First-principles data

Formula; Space group; System; Functional; E_surf [J/m2]
Ti2CO; R-3m; (11-20) surface, 6.0 Å film; GGA-PBEsol; 2.9